gas-phase reaction ZnCp2 → ZnCp + Cp by ωB97M-V//PBE0-D3(BJ) (remark: not checked against measurements) -> bond dissociation enthalpy at 298 K 247.3 kJ mol⁻¹, Gibbs free energy change of the reaction at 298 K and 1 bar 198 kJ mol⁻¹, Gibbs free energy change of the reaction at 500 K and 1 bar 162 kJ mol⁻¹, Gibbs free energy change of the reaction at 700 K and 1 bar 126 kJ mol⁻¹
Al3Sc [Pm-3m, no. 221], suspended 2.16 nm diameter [100]-oriented nanowire, 88-atom Al66Sc22 repeat unit by r2SCAN meta-GGA -> N(EF) 0.355 states/(eV atom)
TaH2 + F⁻ channel of DEA to gaseous TaH2F by PBE0-D3(BJ)//ωB97X-D3(BJ) (remark: not checked against measurements; a ground state's spin is unsure) -> 0 K thermochemical threshold energy 3.51 eV
clean Si(001)-2×1, strained by +3.0% in its plane, reaction Ge2H6(g) → GeH3* + GeH3* (dissociative adsorption; the two halves go to facing atoms of two dimer rows) at whichever two nearby dimer atoms give the lowest path (bare Si and bare Si), 2.51 nm² cell by transition-state theory on RPBE//r2SCAN+rVV10 (remark: r2SCAN+rVV10 missed its lab check on barriers; the path was followed in a higher electronic state) -> log10 of the number of barrier crossings per second per free site from the gas at 1 Torr, 400 °C -4.3, log10 of the number of barrier crossings per second per free site from the gas at 1 Torr, 600 °C -2.9, log10 of the number of barrier crossings per second per free site from the gas at 1 Torr, 800 °C -1.9, log10 of the number of barrier crossings per second per free site from the gas at 1 Torr, 1000 °C -1.3
polar orthorhombic (Pca21) HfO2 with Lu on 3.12% of the cation sites and Ta on 3.12% of the cation sites, stress-free, one quasi-random Hf30LuTaO64 cell, single domain, axis 1 the long one and 3 along the polarization as counted from fluorite by r2SCAN+rVV10 (remark: not checked against measurements) -> e33 -1.40 C/m2, e31 -1.63 C/m2, e32 -1.45 C/m2, e15 -0.24 C/m2, e24 0.65 C/m2
GaAs, potassium substitutional on gallium, q = -2, K relaxed off-site, no electron–phonon scattering, defect density 1e20 cm⁻³ by r2SCAN + T-matrix and Boltzmann transport (remark: this method missed its lab check on dopants that give free carriers; the defect's scattering is probably a little low; rough, as an atom is too loosely held to be harmonic) -> mean phonon relaxation rate due to defect scattering at 0.5 THz 0.31 ns⁻¹, mean phonon relaxation rate due to defect scattering at 1 THz 43 ns⁻¹, mean phonon relaxation rate due to defect scattering at 1.5 THz 63 ns⁻¹, mean phonon relaxation rate due to defect scattering at 2 THz 100 ns⁻¹, mean phonon relaxation rate due to defect scattering at 3 THz 77 ns⁻¹, mean phonon relaxation rate due to defect scattering at 4 THz 22 ns⁻¹
amorphous Al2O3 with 7.2 OH/nm², reaction O-H* + MoO2Cl2 → O-MoO2Cl* + HCl at a full inhibitor layer of 1,2,4-triazole (bound by triazole + OH* → C2H2N3* + H2O; 2.7 per nm²), less one molecule per cell,, cell footprint 1.11 nm², gas pressure set to 10 Pa by transition-state theory on ωB97M-V//r2SCAN+rVV10 (remark: not checked against measurements; one patch of a glass that a learned potential made; the slab has a lower form; with estimated vibrations) -> Arrhenius activation energy Ea with the adsorbed state as initial state, T = 400 °C 0.77 eV, base-10 logarithm of the unimolecular rate constant from the adsorbed state in s⁻¹ at 400 °C 7.4, log10 of the reaction probability per surface collision at 400 °C 0.0
SiF adsorbed on Ir(211), periodic surface cell of 1.09 square nanometres by rev-vdW-DF2 -> mean formation energy per adsorbate at 0.9 per nm², referenced to HF(g), SiH4(g) and H2(g) -4.03 eV, mean formation energy per adsorbate at 3.7 per nm², referenced to HF(g), SiH4(g) and H2(g) -3.81 eV, mean formation energy per adsorbate at 4.6 per nm², referenced to HF(g), SiH4(g) and H2(g) -3.69 eV, mean formation energy per adsorbate at 5.5 per nm², referenced to HF(g), SiH4(g) and H2(g) -3.59 eV, mean formation energy per adsorbate at 7.3 per nm², referenced to HF(g), SiH4(g) and H2(g) -3.40 eV, mean formation energy per adsorbate at 9.1 per nm², referenced to HF(g), SiH4(g) and H2(g) -3.20 eV